When I-site Se (Se_I) in rhombohedral antimony triiodide (substituted fraction x = 1/24) is calculated with r2SCAN+D3(BJ), the unit-cell parameter a is 7.391 Å, the unit cell dimension c is 20.77 Å, the mean distance between the dopant and its 2 nearest neighbours is 2.610 Å and the atomic volume change ΔΩ/Ω0 is -1.860 %.
When AgAsO₃(110) (C2/m) (t_film = 16.3 Å) is calculated with PBEsol+D3(BJ), the electron affinity (EA) is 5.55 eV.
When Ag-site Mg (Mg_Ag) in W₄Ag (I4/m) (substituted fraction x = 1/5) is calculated with DFT-LDA, the D(E) averaged from about 0.4 eV below to about 0.4 eV above EF is 0.790 states/eV per atom.
When Cr substituting for In in thortveitite-type In2Ge2O7 (C2/m) (1 in 6) is calculated with r2SCAN+rVV10, the net spin magnetization integrated over the cell is 3 μB and the maximum spin magnetic moment on a single atom is 2.567 μB.
We ran r²SCAN on Au substituting for Ni in Pt2NiZn (P4/mmm) (1 in 8) and found that its D(E) averaged from about 0.4 eV below to about 0.4 eV above EF is 0.630 states/eV per atom, its degree of spin polarisation around EF is -36.40 %, its net spin magnetization integrated over the cell is 8.671 μB and its maximum spin magnetic moment on a single atom is 0.877 μB.
When W₄Mo₄Cr(100) (Fmmm) (t_film = 8.8 Å) is calculated with GGA-PBEsol, the γ_surf is 3.29 J/m2.
We ran PET-OMAD-S (machine-learned potential) on Rb₂NbCl₆(111) (Fm3̄m) (t_film = 23.0 Å) and found that its γ_surf is 0.07 J/m2.
We ran vdW-DF-cx on Hf₂RuAl₃(101̄0) (P6₃/mmc) (t_film = 13.6 Å) and found that its D(E) averaged from about 0.2 eV below to about 0.2 eV above EF is 0.809 states/eV per atom.
When Po-site Sb (Sb_Po) (site 2 of 2) in Cs₃PoSe (P6̄) (substituted fraction x = 1/6) is calculated with TASK, the net spin magnetization integrated over the cell is 0.989 μB and the maximum spin magnetic moment on a single atom is 0.305 μB.
We ran r²SCAN on a neutral Ca vacancy in CaZn2Al2 (I4/mmm) (25-atom cell) and found that its average outward breathing displacement of the defect's nearest neighbours is -0.015 Å and its max. displacement of host atoms is 0.038 Å.
We ran r2SCAN+D4 on strontium trisulfide(100) (P4̄2₁m) (t_film = 16.6 Å) and found that its valence band maximum below the vacuum level is 5.41 eV.
We ran MACE-MPA-0 (machine-learned potential) on Ti₄S₆TeSe (Cm) (remark: doubtful: it includes the strain energy of another functional's geometry) and found that its alloy formation enthalpy from the Pm parent compounds Ti₂S₃Se and Ti₂S₃Te is 1.976 meV/atom.
When Pt substituting for Au in Cs5AuO2Se (P4/mmm) (1 in 4) is calculated with GGA-PBEsol, the net spin magnetization integrated over the cell is 1 μB and the maximum spin magnetic moment on a single atom is 0.392 μB.
We ran HSE12s+SOC on a (001) film of LaIr4Ge6 (about 9 Å thick (on the ordered crystal's own axes), with Si for the outermost Ge) (remark: doubtful: this k-mesh is coarse for a metal) and found that its workfunction is 5.03 eV.
We ran DFT-LDA on CaCo₂Si₂N(100) (I4/mmm) (t_film = 7.4 Å) and found that its workfunction is 4.37 eV.
When a neutral Mo-on-Al antisite defect (Mo_Al) in MoNi₆Al (P4/mmm) (supercell of 32 atoms) is calculated with r²SCAN, the average outward breathing displacement of the defect's nearest neighbours is -0.004 Å and the max. displacement of host atoms is 0.007 Å.